First-principles data

crystal; symmetry; method; result; measured
cubic RbF; Fm-3m, cubic; LDA; "density 4.257 g/cm³; mean distance to the nearest neighbour 2.731 Å; lattice constant a 5.462 Å; mean distance from the Rb site to its 6 nearest neighbours 2.731 Å"; density = 3.843 g/cm³ (rock salt, 300 K, X-ray density), a = 5.64 Å (cF8)
monoclinic InAlN2; C2/m, monoclinic; r2SCAN; "density 6.615 g/cm³; mean distance to the nearest neighbour 2.102 Å; lattice constant a 16.13 Å; lattice constant b 3.092 Å; lattice constant c 5.444 Å; β of the conventional cell 109.6 °"; -